DFT results

LDA predicts that ReMoSe₄ (Cmm2) has a calculated electronic band gap of 0.00 eV.
Stillinger-Weber (force field) gives Zn₄S₂SeTe (P3m1) (-1% uniaxial strain along [0001]) a cell volume per atom of 22.9 Å3/atom.
PET-OMat-S (machine-learned potential) predicts that NbIrCuAl5 (P3m1) has a ΔE_f of -0.37 eV per atom.
PET-OMat-S (machine-learned potential) gives Fe₇Al (Fm3̄m) a ΔE_f of 0.00 eV per atom.
optPBE-vdW predicts that Ru₂CuAl (P4/mmm) has a stiffness matrix element C33 of 269.6 GPa, a stiffness matrix element C44 of 148.6 GPa, a Poisson's ratio ν_H in the Hill approximation of 0.296, a polycrystalline longitudinal sound velocity of 6.027 km s⁻¹, a transverse acoustic velocity v_T in polycrystalline form of 3.242 km s⁻¹ and a θ_D from elastic constants of 454.4 K.
r²SCAN predicts that Sc4RuCo (I422) (at 2 GPa) has a calculated electronic band gap of 0.00 eV.
HSE06 gives Ti₂ZrMoS₈ (P2/m) (on the lattice of Ti2ZrMoSe8) a total magnetic moment per atom of 0.17 μB/atom.
HSE06 gives AuCu₂Ag (P4/mmm) a stiffness matrix element C13 of 115.5 GPa, a stiffness matrix element C33 of 128.3 GPa, a stiffness matrix element C44 of 64.00 GPa, a Poisson's ratio ν_H in the Hill approximation of 0.380, a polycrystalline longitudinal sound velocity of 3.669 km s⁻¹ and a transverse acoustic velocity v_T in polycrystalline form of 1.614 km s⁻¹.
r²SCAN predicts that Ag2HfCl6 (R-3) (remark: doubtful: it includes the strain energy of another functional's geometry) has a ΔE_f of -1.46 eV per atom.
HSE06 predicts that CaAuP (I4̄m2) has a K_0 of 79 GPa.
HSE06 predicts that Sr₂CuO₂I (R3̄m) (-1.6% biaxial strain in the (0001) plane) has a cell volume per atom of 23.6 Å3/atom.
r²SCAN predicts that La2Ni4ZnGa3 (P-4m2) (+2.4% uniaxial strain along [110]) has a density of states N(E) averaged over approximately E_F ± 0.2 eV of 0.761 states/eV per atom and a σ (uniaxial, tension positive) of 0.026 GPa.